First-principles data

Compound & Method & Remark & Rate per path of exchange with a surface atom (25 °C) [s⁻¹] & Rate per path of exchange with a surface atom (100 °C) [s⁻¹] & Rate per path of exchange with a surface atom (250 °C) [s⁻¹] & Rate per path of exchange with a surface atom (400 °C) [s⁻¹] \\
\hline
isolated Mo adatom on Cu(111) whose top layer contains In at a fraction of 1/4 & transition-state theory on r2SCAN+rVV10 & not checked against measurements; functionals disagree on its spin; the added element's arrangement is assumed; the prefactor is assumed, and may be tenfold off & 3.1e-06 & 0.012 & 140 & 25000 \\